DFT results

Formula & Space group & Method & Result \\
\hline
CaMg₂PtAl₃Ge₂ & Amm2 & DFT (r2SCAN) & C11 149 GPa; C12 52.5 GPa; C13 62.7 GPa; C22 162 GPa; C23 30.2 GPa; C33 153 GPa \\
BaVAs₂O₈ & P2₁/c & r2SCAN+U & C46 -8.2 GPa \\
Mg₂In₂Bi & P1̄ & r2SCAN+rVV10 & C45 0.2 GPa; C46 -0.3 GPa; C56 -8.0 GPa \\
IrGa₂Al & Cmcm & DFT (r2SCAN) & C11 124 GPa; C12 142 GPa; C13 107 GPa; C22 256 GPa; C23 83.6 GPa; C33 217 GPa \\
Sc₂Ni₂BiSb & Pm & DFT (r2SCAN) & C46 0.0 GPa \\
C₂₂H₁₅Cl₂O₆P & P1 & r2SCAN+rVV10 & C11 24.8 GPa; C12 5.8 GPa; C13 7.5 GPa; C22 19.3 GPa; C23 9.3 GPa; C33 22.9 GPa \\
V₂OF₅ & P1 & r2SCAN+U & C44 62.9 GPa; C55 63.7 GPa; C66 55.4 GPa; C14 29.4 GPa; C15 -1.3 GPa; C16 1.4 GPa \\
NiPd₃Zn₁₂ & P4/mmm & DFT (r2SCAN) & C11 158 GPa; C12 116 GPa; C13 123 GPa; C33 151 GPa; C44 71.4 GPa; C66 70.4 GPa \\
antiperovskite Nd₃InC & - & DFT (r2SCAN) & C11 136 GPa; C12 33.9 GPa; C44 48.9 GPa \\
Ir₂VGa & P4/mmm & DFT (r2SCAN) & C11 487 GPa; C12 105 GPa; C13 200 GPa; C33 364 GPa; C44 131 GPa; C66 95.7 GPa \\
LaNiRhSnAs & P4/nmm & DFT (r2SCAN) & C11 142 GPa; C12 110 GPa; C13 89.9 GPa; C33 169 GPa; C44 56.2 GPa; C66 55.8 GPa \\
Y6CN2 & C2/m & r2SCAN+rVV10 & C44 50.4 GPa; C55 48.4 GPa; C66 31.8 GPa; C15 -22.3 GPa; C25 13.6 GPa; C35 32.7 GPa \\